F on O's site next to a vacancy of O in monoclinic HfO2 in P21/c (on the O site with 4 Hf neighbours at a mean 2.20 Å and the O site with 3 Hf neighbours at a mean 2.08 Å, net spin 0 μB at charge +1 and 1 μB at charge 0) was studied in HSE06 hybrid DFT, where its total mass-weighted distortion ΔQ (+1/0) equals 2.42 amu^½ Å and its maximum ionic displacement between the +1 and 0 charge states equals 0.12 Å.
Within r2SCAN meta-GGA, a Pt interstitial defect ($\mathrm{Pt_{i}}$) in low quartz (silicon dioxide) (net spin 1 μB at charge -1 and 0 μB at charge -2, in a metastable form at charge -2) (remark: one charge is never the lowest (negative U)) is found to have a total mass-weighted distortion ΔQ (-1/-2) of 5.74 amu^½ Å and a maximum ionic displacement between the -1 and -2 charge states of 0.32 Å.
Within r2SCAN meta-GGA, Hf incorporated on the Si sublattice ($\mathrm{Hf_{Si}}$) in beta-silicon nitride in P6$_3$/m, hexagonal (net spin 0 μB at charge 0 and 1 μB at charge -1) is found to have a total mass-weighted distortion ΔQ (0/-1) of 2.41 amu^½ Å and a maximum ionic displacement between the 0 and -1 charge states of 0.14 Å.
Within HISS, Nb on Si's site in 4H-SiC in P63mc (on the quasi-cubic site of Si, net spin 1 μB at charge 0 and 2 μB at charge -1) is found to have a total mass-weighted distortion ΔQ (0/-1) of 1.29 amu^½ Å and a maximum ionic displacement between the 0 and -1 charge states of 0.11 Å.